Calculations on a 2D sheet of ZnMnPCl with PBE (remark: not the ground state) yield a formation energy of -0.34 eV/atom.
With SevenNet-l3i5 (machine-learned potential), we obtain for ilmenite-type TiCdO3 a formation energy of -2.27 eV/atom. In experiments on it, the formation enthalpy is -1186.6 kJ/mol (hexagonal, 298 K).
Calculations on rhombohedral Sb2SeTe2 [R3m] with PET-OMAD-S+D3(BJ) (machine-learned potential) yield a formation energy of -0.15 eV/atom.
With MACE-MPA-0 (machine-learned potential), we obtain for hexagonal Ta2Sb [P63/mmc] a formation energy of 0.21 eV/atom.
With LDA, we obtain for tetragonal ZrHfO4 [P-4m2] a formation energy of -3.96 eV/atom.
With SCAN, we obtain for tetragonal WZrTe8 [P422] (remark: doubtful: it includes the strain energy of another functional's geometry) a formation energy of -0.28 eV/atom.
Calculations on tetragonal Al8Fe4Th [I4/mmm] with AM05 (remark: doubtful: it includes the strain energy of another functional's geometry) yield a formation energy of -0.42 eV/atom.
Calculations on orthorhombic PbGeSiN4 [I212121] with RPBE (remark: doubtful: it includes the strain energy of another functional's geometry) yield a formation energy of 0.31 eV/atom.
With PBE+U, we obtain for hexagonal InV3Sc2O9 [P63cm] a formation energy of -2.81 eV/atom.
With MACE-MPA-0 (machine-learned potential), we obtain for orthorhombic NbTaN2 [Amm2] a formation energy of -1.09 eV/atom.
Calculations on monoclinic BiSbSeTe2 [C2/m] (C2/m site ordering, fraction of unlike pairs = 67%) with r2SCAN+rVV10 (remark: doubtful: it includes the strain energy of another functional's geometry) yield a formation energy of -0.26 eV/atom.
With PET-MAD-S 1.6 (machine-learned potential), we obtain for tetragonal AlGa3As4 [P-4m2] a formation energy of -0.49 eV/atom.